Calculated properties

compound	case	theory	remark	reaction energy E_rxn, non-interacting separate adsorbates [eV]
reaction ScCl* → Sc* + Cl* on Al/Sc-terminated Al3Sc(111) precovered with 12.1 N per nm²	supercell area of 1.16 nm²	rev-vdW-DF2	this method puts whole depositions too far uphill; the surface itself rearranges; the layer rearranges into a higher form than its reference, and a lower one may exist; the layer rearranges into a lower form than its reference; the layer has a lower arrangement that the search missed; may include a further rebuilding of the surface	0.49